## gaseous MoMeCl3, name: trichloro(methyl)molybdenum
G0W0@ωB97X-D3(BJ)//ωB97X-D3(BJ) results
remark: not checked against measurements
binding energy of occupied level 13 counted down from the HOMO, degenerate levels counted once: 24.8 eV

## gaseous HfCp(OMe)2, name: (cyclopentadienyl)dimethoxohafnium
G0W0@ωB97X-D3(BJ)//ωB97X-D3(BJ) results
remark: not checked against measurements
binding energy of occupied level 13 counted down from the HOMO, degenerate levels counted once: 17.6 eV
binding energy of occupied level 14 counted down from the HOMO, degenerate levels counted once: 18.0 eV
binding energy of occupied level 15 counted down from the HOMO, degenerate levels counted once: 21.6 eV
binding energy of occupied level 16 counted down from the HOMO, degenerate levels counted once: 22.5 eV
binding energy of occupied level 17 counted down from the HOMO, degenerate levels counted once: 26.9 eV
binding energy of occupied level 18 counted down from the HOMO, degenerate levels counted once: 29.7 eV